Simulation summary

Formula, Space group, System, Method, Mean atomic volume [Å3/atom]
YLa5O9, "Cm, No. 8", -1.2% biaxial strain in the (010) plane, PBEsol, 15.3